First-principles data

At the PBEsol+U level, ilmenite-type MnGeO3 [R-3] shows a highest polar longitudinal frequency of 677 cm-1.
At the r²SCAN and r²SCAN+rVV10 level, TlAgI2 [I4/mcm] shows a highest polar longitudinal frequency of 122 cm-1.
At the r²SCAN and HSE06 level, Cu₂WO₅ [No. 12] shows a highest polar longitudinal frequency of 1013 cm-1.
According to r2SCAN, TiGe₂O₆ [No. 15] has a highest polar longitudinal frequency of 995 cm-1.
According to r²SCAN+U and HSE06, MnAlF₅ [No. 15] has a highest polar longitudinal frequency of 792 cm-1.
At the r²SCAN and HSE06 level, GdMoO₄Br [No. 2] shows a highest polar longitudinal frequency of 980 cm-1.
According to r²SCAN+U and HSE06, LaMnGeO₅ [No. 2] has a highest polar longitudinal frequency of 815 cm-1.
According to r²SCAN and r²SCAN+rVV10, BaY₂S₄ [No. 63] has a highest polar longitudinal frequency of 365 cm-1.
At the r²SCAN and r²SCAN+rVV10 level, Cs₂PdCl₄ (caesium tetrachloropalladate(II)) [No. 123] shows a highest polar longitudinal frequency of 326 cm-1.
According to r2SCAN, Tb₂Ti₂O₅S₂ [No. 139] has a highest polar longitudinal frequency of 1027 cm-1.
At the r²SCAN and r²SCAN+rVV10 level, BaAg₂TiSe₃S [No. 1] shows a highest polar longitudinal frequency of 444 cm-1.
According to r²SCAN+U and HSE06, manaksite (KNaMnSi₄O₁₀) has a highest polar longitudinal frequency of 1181 cm-1.
At the r²SCAN and r²SCAN+rVV10 level, Na₂HPO₃·5H₂O [No. 31] shows a highest polar longitudinal frequency of 3603 cm-1.
At the r²SCAN+U and HSE06 level, SrMoF₇ [No. 4] shows a highest polar longitudinal frequency of 682 cm-1.
According to r²SCAN+U and HSE06, PbNi₃(P₂O₇)₂ [No. 14] has a highest polar longitudinal frequency of 1223 cm-1.
At the r²SCAN and r²SCAN+rVV10 level, SiAsS [No. 2] shows a highest polar longitudinal frequency of 550 cm-1.
At the r2SCAN level, MgBe₂S₃ [No. 9] shows a highest polar longitudinal frequency of 621 cm-1.
At the r2SCAN level, Ca₂HfO₄ [No. 61] shows a highest polar longitudinal frequency of 681 cm-1.
At the r²SCAN and HSE06 level, Ba2PrRuO6 [C2/m] shows a highest polar longitudinal frequency of 709 cm-1.
According to r²SCAN and r²SCAN+rVV10, NbOBr3 [P-421m] has a highest polar longitudinal frequency of 820 cm-1.
At the r2SCAN level, Ca₇NbSi₂N₉ [No. 11] shows a highest polar longitudinal frequency of 909 cm-1.
At the r²SCAN and r²SCAN+rVV10 level, SnSiS₃ [No. 14] shows a highest polar longitudinal frequency of 614 cm-1.
At the r²SCAN+U and HSE06 level, BaLa₂Cr₂TiO₉ [No. 65] shows a highest polar longitudinal frequency of 756 cm-1.
According to r²SCAN and HSE06, spinel CoRh₂S₄ has a highest polar longitudinal frequency of 353 cm-1.
According to r2SCAN, MgO₂ (magnesium dioxide) [No. 205] has a highest polar longitudinal frequency of 599 cm-1.
At the r²SCAN+U and HSE06 level, NiRhTaO₆ [No. 102] shows a highest polar longitudinal frequency of 819 cm-1.
At the r²SCAN+U and HSE06 level, Mn₂OF₃ [No. 74] shows a highest polar longitudinal frequency of 687 cm-1.
According to r2SCAN, CuAlTeS [No. 9] has a highest polar longitudinal frequency of 450 cm-1.
According to r2SCAN, Ba₃NF₃ [No. 11] has a highest polar longitudinal frequency of 421 cm-1.
According to r²SCAN+U and HSE06, FeAlF₅ [No. 71] has a highest polar longitudinal frequency of 787 cm-1.
At the r2SCAN level, ullmannite-type IrSbS shows a highest polar longitudinal frequency of 358 cm-1.
At the r2SCAN level, ZnGaAlSe4 [I-4] shows a highest polar longitudinal frequency of 382 cm-1.